Computed values

1. AlCuCo(100) surface [I4mm], thickness t = 7.2 Å: r²SCAN computed band gap Eg 0.00 eV
2. AlGaIn2As4 [Cm]: HSE06@PBE computed band gap Eg 0.94 eV
3. Cd4Mg2SSe5 [P3m1]: r²SCAN+rVV10 computed band gap Eg 1.49 eV
4. wurtzite aluminium phosphide(10-10) surface [P6_3mc], thickness t = 16.7 Å: HSE06 computed band gap Eg 2.53 eV [measured: bulk AlP (F-43m): band gap = 2.45 eV (300 K, indirect)]
5. Sn2Zr2S4Te3Se, 2D sheet: WC computed band gap Eg 0.00 eV
6. boron nitride, 2D sheet: HSE06 computed band gap Eg 5.64 eV
7. germanium(IV) selenide [Fdd2]: PBEsol+D3(BJ) computed band gap Eg 1.39 eV [measured: GeSe2 (amorphous): optical gap = 2.1 eV (298 K)]
8. ilmenite-type magnesium metastannate(0001) surface, thickness t = 18.6 Å: HSE06@PBE computed band gap Eg 4.74 eV [measured: MgSnO3 (phase not stated): optical gap = 3.38 eV (film, direct allowed, spray-deposited from 1:1 Mg:Sn solution, annealed at 500 C, Tauc plot)]
9. ferroelectric orthorhombic hafnium dioxide: HSE06@PBE computed band gap Eg 6.30 eV [measured: HfO2 (phase not stated): band gap = 6.0 eV (gate oxide)]
10. PbHf2Si(100) surface [Pmn2_1], thickness t = 7.9 Å: r²SCAN+rVV10 computed band gap Eg 0.00 eV
11. elemental silicon(001) surface, H-capped slab of thickness 6.8 Å: HSE06@PBE computed band gap Eg 2.41 eV [measured: bulk Si (adamantine, Fd-3m): band gap = 1.12 eV (300 K)]
12. GaRhNb2(110) surface [Pmmm], thickness t = 11.6 Å: PW91 computed band gap Eg 0.00 eV
13. ZnCdMgO3(11-20) surface [P3m1], thickness t = 5.0 Å: HSE06@PBE computed band gap Eg 2.91 eV
14. AlIn2Sb3(11-20) surface [P3m1], thickness t = 6.8 Å: HSE06@PBE computed band gap Eg 0.57 eV
15. rock-salt caesium chloride(001) surface, thickness t = 3.4 Å: HSE06 computed band gap Eg 5.50 eV [measured: bulk CsCl (Pm-3m): band gap = 8.2 eV]
16. ScZnAlO4 [Imma]: B3LYP computed band gap Eg 5.78 eV
17. ordered In0.5Ga0.5S [R3m], 2D sheet, 1L: HSE06 computed band gap Eg 2.99 eV
18. chalcopyrite AgGaS2 [I-42d], (110) surface, 14.0 Å film: PBE0@PBE computed band gap Eg 3.42 eV [measured: bulk AgGaS2 (chalcopyrite, I-42d): band gap = 2.75 eV]
19. ordered AlP0.5As0.5 [P-4m2]: HSE06 computed band gap Eg 2.21 eV
20. B2 ZrRu(110) surface, thickness t = 9.1 Å: PBEsol computed band gap Eg 0.00 eV
21. ordered InP0.5As0.5 [P3m1]: HSE06@PBE computed band gap Eg 0.75 eV
22. PbMg(100) surface [C2/m], thickness t = 21.9 Å: vdW-DF2 computed band gap Eg 0.00 eV
23. aluminium arsenide: GW (G0W0 from PBEsol) computed band gap Eg 1.92 eV [measured: band gap = 2.16 eV (approximate)]
24. PbSnTe2 [P4/mmm]: PBEsol computed band gap Eg 0.00 eV